compound & case & method & remark & bond dissociation energy at 0 K [eV] \\
\hline
unimolecular decomposition of GaCl$_2$(OH)(g) to GaCl(OH)(g) and Cl(g) & - & B2GP-PLYP-D3(BJ)//ωB97X-D3(BJ) & not checked against measurements & 4.17 \\
unimolecular decomposition of LaCl$_3$(C$_2$H$_4$)(g) to LaCl$_2$(C$_2$H$_4$)(g) and Cl(g) & - & CCSD(T)//ωB97X-D3(BJ) & not checked against measurements & 4.83 \\
gas-phase dissociation tBuNH2 → NHtBu + H & parent molecule: tert-butylamine & ωB97M-V//ωB97X-D3(BJ) & not checked against measurements & 4.25 \\
C$_2$F$_3$ + CF$_2$ dissociation channel of the isolated CF$_2$CFCF$_2$ molecule & parent molecule: pentafluoroallyl radical & r2SCAN-D4//ωB97X-D3(BJ) & not checked against measurements & 3.53 \\